First-principles data

With r2SCAN, we obtain for Sr₂Ga₂SiO₇ (space group P2₁, no. 4) (for T = 600 K) a cubic forces at classical thermal displacements percent of harmonic of 22, a four phonon percent of heat carrying phonons scattering of 21 and a tunnelling percent of conductivity of 37.

With r2SCAN, we obtain for FeOSe (space group P2₁/c, no. 14) (for T = 300 K) a cubic forces at classical thermal displacements percent of harmonic of 23, a four phonon percent of heat carrying phonons scattering of 8 and a tunnelling percent of conductivity of 14.